hydroxylated α-cristobalite SiO2(101) (single silanols, 4.9 OH/nm²), surface O atom (bonded to Si, and to Mn of the adsorbate; 0.4 Å below the adsorbate-free surface's top heavy atom) beside the adsorbed product of the step O-Mn(EtCp)* + HCOOH → O-Mn(O2CH)* + EtCpH (earlier: Mn(EtCp)2 binds at O-H and loses EtCp as EtCpH), coverage 0.61 × 10¹⁴ cm⁻² by r²SCAN+rVV10 (remark: the product may have lower forms) → O-Si bond distance 1.58 Å, d(O–Mn_ads) 1.89 Å
amorphous Si2N2O surface bearing 1.7 NH2, 3.4 OH and 3.4 NH nm⁻², O atom (bonded to Si of the surface) of reacted O2 (split into O (on N) and O (on Si)), coverage 0.85 × 10¹⁴ cm⁻² by r²SCAN+rVV10 (remark: one small patch, and a learned potential made the glass; the surface is metastable, as it has a lower form; other products may be lower) → bond length between adsorbate O and surface Si 1.64 Å, height h above the top non-H atom of the adsorbate-free slab -1.0 Å